{"formula": "Nb₆Si₂O₁₁", "sg": "R3̄m, #166", "xc": "HSE06 hybrid DFT", "calculated least direct gap [eV]": 1.27}
{"formula": "MnGa₄(110) slab", "sg": "Im3̄m, #229", "xc": "r2SCAN meta-GGA", "remark": "on (110), O next to Ga, H to Mn", "energy of H2O's fragments side by side in r2SCAN [eV]": -0.87}
{"formula": "Y₄O₅Se", "sg": "P3̄m1, #164", "case": "start: r²SCAN", "xc": "G₀W₀@r2SCAN", "least direct gap by G0W0 from r2SCAN [eV]": 4.20, "excess of the least direct gap over the band gap by G0W0 from r2SCAN [eV]": 0.14}
{"formula": "NbTe2", "sg": "R-3c", "xc": "r2SCAN+D4", "energy of formation [eV per atom]": -0.50}
{"formula": "chalcopyrite magnesium silicon diphosphide", "case": "B incorporated on the Si sublattice (B_Si)", "xc": "the study of a defect (r2SCAN, along one configuration coordinate)", "width of the defect's emission band at half its height, at 300 K [eV]": 0.34, "defect's Huang-Rhys factor": 7.7}
{"formula": "AuScO2", "sg": "P63/mmc", "xc": "r2SCAN meta-GGA", "remark": "with spin-orbit coupling", "energy above competing phases [meV/atom]": 31}
{"formula": "ScHfNb₂C₄", "sg": "P2/m, #10", "xc": "r2SCAN meta-GGA", "bulk modulus [GPa]": 259}
{"formula": "Co32Si15B", "sg": "Pm", "xc": "r2SCAN meta-GGA", "density [g/cm³]": 7.73, "energy above competing phases [meV/atom]": 27, "cohesive energy [eV/atom]": 5.03, "states at Fermi level [per eV per atom]": 0.47}
{"formula": "A15 triniobium germanide(211) slab", "xc": "r2SCAN+rVV10", "work function [eV]": 3.88}
{"formula": "LiTi₂SiO₂(101̄2) slab", "sg": "P6₃/mmc, #194", "xc": "r2SCAN meta-GGA", "work function [eV]": 3.72}
{"formula": "Zr₄C₃Bi", "sg": "P6₃/mmc, #194", "xc": "r2SCAN meta-GGA", "volume [Å³ per atom]": 15.8}
{"formula": "Ta₄MoC₅(310) slab", "sg": "I4/m, #87", "xc": "r2SCAN meta-GGA", "remark": "on (310), O next to Ta, H to C", "energy of H2O's fragments side by side in r2SCAN [eV]": -1.25}
{"formula": "SrYMgTaO₆(010) slab", "sg": "Pc, #7", "xc": "r2SCAN meta-GGA", "ionization potential [eV]": 5.73}
{"formula": "LiRhAl₂(111) slab", "sg": "Fm3̄m, #225", "xc": "PET-MAD, on structures that it relaxed and DFT didn't", "remark": "on (111), next to Al, Li and Rh", "energy of H2's fragments side by side by a learned potential, which relaxed the structures [eV]": -0.51}
{"formula": "Ca3WO6", "sg": "R3", "case": "gap: HSE06, wavelength: 589, thickness: 500", "xc": "r2SCAN with independent particles and HSE06's gap", "spread of the onset of absorption between polarisations [eV]": 0.01, "absorption coefficient at 589 nm [per μm]": 0.00, "limiting solar efficiency of a film 500 nm thick [%]": 0.0, "electronic permittivity by independent particles": 3.87, "Abbe number": 29.8}
{"formula": "RbBa₃Sr₄Ir₄Ta₄O₂₄", "sg": "P4̄3m, #215", "xc": "r2SCAN meta-GGA", "shear modulus [GPa]": 93, "Young's modulus [GPa]": 240}